First-principles data

bond scission of adsorbed CHNH that gives CH* and NH* on Si-terminated MoSi$_2$(112) with the tetragonal crystal structure | harmonic transition-state theory on RPBE//rev-vdW-DF2 | log10 of the rate constant of the forward reaction in s⁻¹ at 200 °C: 4.9 | log10 of the rate constant of the forward reaction in s⁻¹ at 300 °C: 6.3 | log10 of the rate constant of the forward reaction in s⁻¹ at 400 °C: 7.3
gaseous IrCl4, name: iridium tetrachloride | PBE0-D3(BJ)//ωB97X-D3(BJ) | electronic energy of the doublet relative to the quartet: 0.29 eV
reaction HfCl(NH$_2$)$_3$(g) → HfCl(NH$_2$)$_2$(g) + NH$_2$(g) | PBE0-D3(BJ)//ωB97X-D3(BJ) (remark: not checked against measurements) | D_0: 4.48 eV
isolated Mo adatom at an Cu-alloyed close-packed step edge on Mo(110) (Cu in alternate edge sites) | GGA-PBEsol (remark: the same calculation in r2SCAN+rVV10 missed its lab check on metal adatoms; the adatom is metastable, as it's lower once it enters or rearranges the surface; the added element's arrangement is assumed) | adsorption energy at the step foot, relative to the free atom (negative = bound): -6.555 eV
hydrogen interstitial (H_i) in amorphous Ga-Zn oxide with Ga:Zn = 1:5, N = 150 atoms, sample 4 | HSE06 (relaxed in HSE06) + transition-state theory with r2SCAN prefactors (remark: a learned potential made the glass; the activation energy is too high, to judge by measurements) | lg(D / cm² s⁻¹) at 100 °C, Fermi level at E$_C$, with trapping at charge -1: -15.5 | lg(D / cm² s⁻¹) at 200 °C, Fermi level at E$_C$, with trapping at charge -1: -12.6 | lg(D / cm² s⁻¹) at 300 °C, Fermi level at E$_C$, with trapping at charge -1: -10.7 | lg(D / cm² s⁻¹) at 400 °C, Fermi level at E$_C$, with trapping at charge -1: -9.3
In-Ga-Zn oxide (amorphous, 4:2:3 metal atomic ratio), In atom (bonded to 4 O and 1 H; to 4 O without the defect; 2.01 Å from the defect) at interstitial H (charge -1; as H on metal; nearest metals Zn at 1.7 Å, In at 2.0 Å, Zn at 2.4 Å, Ga at 3.2 Å and In at 3.2 Å) | r2SCAN meta-GGA (remark: not checked against measurements; a learned potential made the glass; usually not the lowest form at this charge; without the cell's charged background, about 0.2 eV higher per unit of positive charge; with the core hole its sign may differ) | initial-state chemical shift of the In 1s binding energy from its mean in the defect-free film: -0.49 eV | In 1s binding energy shift in the initial-state approximation, relative to the same atom without the defect: -0.21 eV
the gas-phase ion-pair formation e⁻ + IrI(CO) → IrI⁻ + CO⁺ + e⁻ | PBE0-D3(BJ)//ωB97X-D3(BJ) (remark: not checked against measurements; a ground state's spin is unsure) | thermochemical threshold at 0 K: 14.71 eV
atomic H adsorbed on AlN(10-10), with one OH on each top Al and one H on each top N, adsorbate loading of 1.08 per nm² | r2SCAN+rVV10 (remark: the surface is metastable, as it has a lower form) | shortest nonbonded H···H distance between adsorbate and surface: 2.33 Å
dried amorphous SiO2, with strained, exposed Si and 1.4 free OH per nm², Cl atom (in AlCl2; bonded to Al; accepting an H bond from O) of reacted AlCl3 (split into AlCl2 (on O) and Cl (on Si)), coverage 0.69 per nm² | r2SCAN ΔSCF on r2SCAN+rVV10 geometries (remark: its lab check passed, but had no case like this; one small patch, and a learned potential made the glass; the surface is metastable, as it has a lower form; other products may be lower) | Cl 2p3/2 core ionization energy (relative to the vacuum level of the surface with no adsorbate, calibrated using one experimental peak): 205.13 eV
carbon in Fd$\bar{3}$m, cubic, sulfur substitutional (SC), uncharged defects, concentration 1×10^20 cm^-3 | HSE06 (partly with r2SCAN force constants) + T-matrix and Boltzmann transport (remark: the same calculation in r2SCAN missed its lab check; from a small supercell, whose images affect the defect strongly; the force constants are rough) | average phonon-defect scattering rate at 4 THz due to force-constant changes only: 1.9 ns⁻¹ | average phonon-defect scattering rate at 6 THz due to force-constant changes only: 13 ns⁻¹ | average phonon-defect scattering rate at 8 THz due to force-constant changes only: 77 ns⁻¹ | average phonon-defect scattering rate at 12 THz due to force-constant changes only: 340 ns⁻¹ | average phonon-defect scattering rate at 16 THz due to force-constant changes only: 160 ns⁻¹ | average phonon-defect scattering rate at 24 THz due to force-constant changes only: 110 ns⁻¹
copper dialuminide in I4/mcm, tetragonal, sodium on the aluminum site (NaAl) | RPBE on r2SCAN geometries (remark: not checked against measurements) | defect formation energy of dissolved Na, chemical potentials fixed by bulk Na and bulk Al: 1.09 eV
solid Zr(NO3)4, molecular crystal, space group P21/c, 4 formula units per primitive cell, hypothetical packing copied from the Ti analogue | rev-vdW-DF2 (remark: this method missed its lab check on differences between like compounds) | zero-point energy difference (gas − solid): -4.0 kJ mol⁻¹